Ag1 Na1 Te3 Zr1 in P2_1/m by r²SCAN+rVV10 -> ΔE_f -0.9 eV per atom
Ca2 Ir1 Ru1 Si2 in P-4m2 by r²SCAN -> per-atom electron population of the occupied Ru(4d) states 7.7, DOS-weighted average of E − E_F over occupied Ru 4d states -2.66 eV, per-atom electron population of the occupied Ir(5d) states 8.3, DOS-weighted average of E − E_F over occupied Ir 5d states -3.52 eV, per-atom electron population of the occupied Si(3p) states 3.2, DOS-weighted average of E − E_F over occupied Si 3p states -3.47 eV
Bi1 Ca3 P1 in C2/c by r²SCAN+rVV10 -> cell volume per atom 31 Å3/atom
Fe1 H4 N2 O4 P1 in Pccn by r²SCAN -> mean net atomic charge of Fe from Bader analysis 1.92 e, mean net atomic charge of P from Bader analysis 3.88 e, mean net atomic charge of O from Bader analysis -1.50 e, mean net atomic charge of N from Bader analysis -0.81 e, mean net atomic charge of H from Bader analysis 0.46 e